Formula & Theory & Result \\
\hline
Fm-3m Ag(100) on Pm-3m Ca3PN(100), fit 2 & r2SCAN+rVV10 & minimum distance across the interface d_min 2.55 Å; interface dipole potential 1.15 eV \\
fcc Al(110) on a cubic ZrO2(110) substrate, fit 3 & r2SCAN+rVV10 & minimum distance across the interface d_min 1.84 Å; interface dipole potential 2.22 eV \\
Fm-3m Co2FeAl(100) on Fd-3m ZnGa2O4(100) & r2SCAN+rVV10 & minimum distance across the interface d_min 1.75 Å; interface dipole potential -1.93 eV \\
P42/mnm MoO2(001) on P2/c ScTaO4(010) & r2SCAN+rVV10 & minimum distance across the interface d_min 2.10 Å; interface dipole potential 0.174 eV \\
Im-3 IrP3(100) on Fd-3m MgAl2O4(100) & r2SCAN+rVV10 & minimum distance across the interface d_min 1.63 Å \\
fcc Pd(110) on an orthorhombic Pb3O4(100) substrate & r2SCAN+rVV10 & minimum distance across the interface d_min 2.03 Å; interface dipole potential -0.202 eV \\
trigonal SrGeTeO6(11-22) on a cubic C(111) substrate, fit 2 & r2SCAN+rVV10 & minimum distance across the interface d_min 1.35 Å \\
orthorhombic AuSn4(010) on a P-AuBr(001) substrate & r2SCAN+rVV10 & minimum distance across the interface d_min 3.32 Å; interface dipole potential -0.0384 eV \\
P42/mnm MoO2(100) on R-3c Ga2O3(01-12) & r2SCAN+rVV10 & minimum distance across the interface d_min 1.87 Å; interface dipole potential 2.44 eV \\
antiperovskite Ti3AlN(110) on a monoclinic ZnWO4(110) substrate & r2SCAN+rVV10 & minimum distance across the interface d_min 1.98 Å; interface dipole potential -2.25 eV \\
tetragonal CoSn2(110) on a c-BN(110) substrate & r2SCAN+rVV10 & minimum distance across the interface d_min 2.30 Å; interface dipole potential -0.0229 eV \\
C49 ZrSi2(010) on an orthorhombic InS(100) substrate & r2SCAN+rVV10 & minimum distance across the interface d_min 2.17 Å; interface dipole potential -1.28 eV \\
P4/mmm FePt(101) on P42/mnm MgF2(101) & r2SCAN+rVV10 & minimum distance across the interface d_min 2.04 Å; interface dipole potential 0.413 eV \\
Fm-3m Au(100) on Cmce BaSiN2(010), fit 2 & r2SCAN+rVV10 & minimum distance across the interface d_min 3.40 Å; interface dipole potential 3.27 eV \\
fcc Au(110) on an orthorhombic CaMnO3(100) substrate & r2SCAN+rVV10 & minimum distance across the interface d_min 2.06 Å; interface dipole potential -1.14 eV \\
P63/mmc PtSn(10-10) on F-43m GaAs(110) & r2SCAN+rVV10 & minimum distance across the interface d_min 2.52 Å; interface dipole potential -0.540 eV \\